interstitial O in amorphous In-Ga-Zn oxide (In:Ga:Zn = 2:1:3), at a site where it rests at charge 0 as a peroxide ion, with O bonded to Zn at 1.95 Å, Zn at 1.97 Å, Zn at 2.43 Å, and O bonded to Zn at 1.95 Å, In at 2.22 Å
functional: HSE06 (relaxed in HSE06)
remark: a learned potential made the glass; not checked against measurements, and a related check on crystals missed; one site in one model
(0/2-) charge transition level above the VBM: 1.54 eV

zircon-type HfSiO4, Si-site P (PSi)
functional: HSE
remark: the host's gap may be too narrow; this method missed its lab check
(+/-) charge transition level above the VBM: 5.74 eV
(+/-) charge transition level below the CBM: 1.48 eV

interstitial oxygen in low-density amorphous InGaZnO4 (5.53 g/cm³), at a site where it rests at charge 0 as a peroxide ion, with O bonded to Zn at 2.05 Å, Zn at 2.05 Å, Zn at 2.35 Å, and O bonded to Zn at 2.14 Å, In at 2.20 Å, In at 2.26 Å
functional: HSE
remark: a learned potential made the glass; not checked against measurements, and a related check on crystals missed; one site in one model
(0/2-) charge transition level above the VBM: 1.57 eV

ZrHfO4 (Cmmm, orthorhombic), O-site H (HO), site 4g, first coordination shell of 1 Hf and 2 Zr, d_avg = 2.10 Å
functional: r2SCAN with HSE06 band edges + a polaron self-interaction correction
remark: the carriers may be the host's own; the host's gap may be too narrow; the carriers probably lie mostly on the host's atoms; this method missed its lab check
(+/0) charge transition level above the VBM: 4.48 eV
(+/0) charge transition level below the CBM: 0.82 eV

periclase (MgO), Cr at an interstitial site (Cr_i)
functional: DD-RSH-CAM
remark: a lower state may be missing; less sure for a partly filled d or f shell; the host's gap may be too wide; the guest may have taken a host atom's site; this method missed its lab check
(3+/2+) charge transition level above the VBM: 3.95 eV
(3+/2+) charge transition level below the CBM: 4.57 eV

alpha-GeTe (R3m), interstitial Cu
functional: DD-RSH-CAM + a hydrogenic model with r2SCAN's band mass
remark: a lower state may be missing; spin-orbit coupling matters here, and is left out; less sure for a partly filled d or f shell; this method missed its lab check
(+/0) charge transition level above the VBM: 0.55 eV
(+/0) charge transition level below the CBM: 0.00 eV

anatase TiO2 (I41/amd, tetragonal), Ni at an interstitial site (Ni_i)
functional: HSE
remark: a lower state may be missing; less sure for a partly filled d or f shell; the host's gap is unsure; this method missed its lab check
(4+/3+) charge transition level above the VBM: 0.77 eV
(4+/3+) charge transition level below the CBM: 2.91 eV
(3+/2+) charge transition level above the VBM: 1.59 eV
(3+/2+) charge transition level below the CBM: 2.10 eV
(2+/+) charge transition level above the VBM: 3.27 eV
(2+/+) charge transition level below the CBM: 0.41 eV

interstitial O in amorphous Ga-Zn-O with an Ga/Zn atomic ratio of 1/1, at a site where it rests at charge 0 as a peroxide ion, with O bonded to Zn at 2.10 Å, Ga at 2.25 Å, Ga at 2.27 Å, Zn at 2.34 Å, and O bonded to Zn at 1.98 Å, Zn at 2.06 Å, Zn at 2.06 Å
functional: HSE
remark: a learned potential made the glass; not checked against measurements, and a related check on crystals missed; one site in one model
(0/2-) charge transition level above the VBM: 1.46 eV

wurtzite AlN (P63mc), Co on Al's site, in its lowest form at each charge
functional: DD-r2SCAN
remark: not checked against measurements
(+/0) charge transition level above the VBM: 0.99 eV
rate of change with pressure of ET − EV for the (+1/0) level: 5 meV/GPa
pressure coefficient of EC − ε(+1/0): 39 meV/GPa

α-AlF3, Cr at an interstitial site (Cr_i)
functional: DD-RSH-CAM
remark: a lower state may be missing; less sure for a partly filled d or f shell; an unsure finite-size correction; the carriers may be the host's own; a charge may not be stable; the host's gap may be too wide; the guest may have taken a host atom's site; this method missed its lab check
(5+/3+) charge transition level above the VBM: 1.70 eV
(5+/3+) charge transition level below the CBM: 13.82 eV

4H-SiC (P63mc), Cl on C's site next to a vacancy of C, on the hexagonal site of C and the hexagonal site of C, net spin 1 μB at charge +2 and 0 μB at charge +1, in a metastable form at charge +2
functional: HISS
remark: this method missed its lab check
(2+/+) charge transition level above the VBM: 1.60 eV
(2+/+) charge transition level below the CBM: 2.08 eV

Bi_Mo in free-standing monolayer 2H-MoS2
functional: rev-vdW-DF2
remark: such values missed their lab check
(+/0) charge transition level above the VBM: 0.00 eV
(+/0) charge transition level below the CBM: 1.73 eV
Fermi-level position of the +1/0 charge-state transition, with the vacuum level as zero: -6.16 eV
(0/-) charge transition level above the VBM: 0.86 eV
(0/-) charge transition level below the CBM: 0.87 eV
Fermi-level position of the 0/-1 charge-state transition, with the vacuum level as zero: -5.30 eV

interstitial Ge in amorphous Al2O3, averaged over the lowest-energy site in each cell
functional: r2SCAN+rVV10 on r2SCAN geometries
remark: not checked against measurements; a learned potential made the glass
(4+/2+) charge transition level above the VBM: 0.96 eV
(2+/0) charge transition level above the VBM: 2.93 eV

β-Ga2O3 (C2/m), Co on Ga's site, in its lowest form at each charge
functional: DD-r2SCAN
remark: the spin is unsure; not checked against measurements
(0/-) charge transition level above the VBM: 3.04 eV
rate of change with pressure of ET − EV for the (0/-1) level: 42 meV/GPa
pressure coefficient of EC − ε(0/-1): 3 meV/GPa

Al7InN8 (Cm, monoclinic), Al-site Fe (FeAl), chemically ordered alloy, 2a site, 4 N neighbors, mean bond length 1.91 Å
functional: r2SCAN with HSE06 band edges
remark: less sure for a partly filled d or f shell; the host's gap may be too narrow; this method missed its lab check
(+/0) charge transition level above the VBM: 0.84 eV
(+/0) charge transition level below the CBM: 3.69 eV
(0/-) charge transition level above the VBM: 3.34 eV
(0/-) charge transition level below the CBM: 1.19 eV

AlSb (F-43m, cubic), Al-site Ta (TaAl)
functional: DD-RSH-CAM
remark: spin-orbit coupling matters here, and is left out; less sure for a partly filled d or f shell
(+/0) charge transition level above the VBM: 0.32 eV
(+/0) charge transition level below the CBM: 1.47 eV

tetragonal GeO2, complex of Ge-site As and an O vacancy defect (AsGe–VO), global-minimum configuration found for each charge state
functional: DD-r2SCAN
remark: the pair may not be bound; its two charges lie on unlike sites or axes; not checked against measurements
(3+/+) charge transition level above the VBM: 2.16 eV
rate of change with pressure of ET − EV for the (+3/+1) level: -4 meV/GPa
pressure coefficient of EC − ε(+3/+1): 56 meV/GPa

B-Ta2O5 (C2/c, monoclinic), Au at an interstitial site (Au_i)
functional: HSE
remark: a lower state may be missing; spin-orbit coupling matters here, and is left out; less sure for a partly filled d or f shell; the host's gap is unsure; this method missed its lab check
(3+/+) charge transition level above the VBM: 1.80 eV
(3+/+) charge transition level below the CBM: 2.96 eV

substitutional C on the Se site of freestanding single-layer Janus MoSSe (2H phase)
functional: dielectric-dependent range-separated hybrid r2SCAN
remark: such values missed their lab check
(0/-) charge transition level above the VBM: 1.65 eV
(0/-) charge transition level below the CBM: 0.94 eV
Fermi-level position of the 0/-1 charge-state transition, with the vacuum level as zero: -4.68 eV

o-HfO2 (Pca21, orthorhombic), Hf-site Li (LiHf)
functional: HSE
remark: a charge may not be stable; the host's gap may be too narrow
(+/0) charge transition level above the VBM: 1.06 eV
(+/0) charge transition level below the CBM: 5.01 eV
(0/-) charge transition level above the VBM: 1.11 eV
(0/-) charge transition level below the CBM: 4.97 eV

As2Se3 (C2/m, monoclinic), Ni at an interstitial site (Ni_i)
functional: HSE
remark: a lower state may be missing; less sure for a partly filled d or f shell; this method missed its lab check
(2+/+) charge transition level above the VBM: 0.40 eV
(2+/+) charge transition level below the CBM: 0.62 eV
(+/0) charge transition level above the VBM: 0.86 eV
(+/0) charge transition level below the CBM: 0.16 eV

α-TeO2 (P41212), interstitial Cu
functional: G0W0@r2SCAN + r2SCAN relaxation energies
remark: a lower state may be missing; less sure for a partly filled d or f shell; the host's gap may be too narrow; not converged with the cell's size; not checked against measurements
(2+/+) charge transition level above the VBM: 1.88 eV
(+/-) charge transition level above the VBM: 3.16 eV

interstitial Li in amorphous Al2SiO5, averaged over the lowest-energy site in each cell
functional: HSE06 on r2SCAN geometries
remark: not checked against measurements; a learned potential made the glass; charge or spin leaves the guest in some cells; an electronic state is unsure
(+/0) charge transition level above the VBM: 5.37 eV

Hf_W in free-standing monolayer 2H-WSe2
functional: dielectric-dependent range-separated hybrid r2SCAN
remark: such values missed their lab check
(-/2-) charge transition level above the VBM: 1.86 eV
(-/2-) charge transition level below the CBM: 0.72 eV
Fermi-level position of the -1/-2 charge-state transition, with the vacuum level as zero: -3.91 eV